DFT results

Within r2SCAN, lead(IV) oxide [#141] (temperature: 300 K) is found to have a median speed (heat carriers along the worst direction) of 1.6 km/s and a median lifetime (heat carriers along the worst direction) of 6.8 ps.
Within r2SCAN, Ge(SeO3)2 [#14] (temperature: 300 K) is found to have a median speed (heat carriers along the worst direction) of 1.8 km/s and a median lifetime (heat carriers along the worst direction) of 24 ps.